First-principles data

Within one-shot HSE06 on r2SCAN+rVV10 orbitals and geometries, a freestanding (-111)-oriented monoclinic HfO2 (P21/c) thin film with a thickness of 3 cation layers (H2O uptake: 4 per 44 Å² per face) (remark: not checked against measurements; some molecules are loosely bound and turn easily; sensitive to the arrangement of H; the k-mesh can miss a band edge) is found to have an electron affinity from the bulk band edge for the surface with the higher vacuum level of 0.45 eV and a bulk-based EA of the surface with the lower E_vac of 0.42 eV.

a freestanding (-111)-oriented monoclinic ZrO2 (P21/c) thin film with a thickness of 2 cation layers (H2O uptake: 4 per 44 Å² per face) was studied in r2SCAN+rVV10 (remark: not checked against measurements; some molecules are loosely bound and turn easily; sensitive to the arrangement of H; the k-mesh can miss a band edge), where its electron affinity from the bulk CBM, averaged over both surfaces equals 1.38 eV.